Simulation summary

MACE-MPA-0 (machine-learned potential) run on PdNi2 (P-3m1) finished: bulk modulus K = 189 GPa
DFT-PBEsol run on In4S3Se (Pm-3m, cubic) finished: bulk modulus K = 64 GPa
PET-OMat-S+D3(BJ) (machine-learned potential) run on SSe3Sn2 (Pc, monoclinic) finished: bulk modulus K = 38 GPa
PET-OMat-S (machine-learned potential) run on Fe3Ge2HfMn3Si4 (P1, triclinic) (remark: not the ground state) finished: bulk modulus K = 155 GPa
PET-OMAD-S (machine-learned potential) run on Ge2Si2VW (P4/mmm, tetragonal) finished: bulk modulus K = 180 GPa
EAM (force field) run on CoNi4Al5 intermetallic (P4/m, tetragonal) finished: bulk modulus K = 166 GPa
SevenNet-0 (machine-learned potential) run on indium gallium aluminum antimonide (In3Ga2AlSb6) (Pm, monoclinic) finished: bulk modulus K = 39 GPa
MEAM (force field) run on Fe2Ni3 intermetallic (R-3m, rhombohedral) finished: bulk modulus K = 180 GPa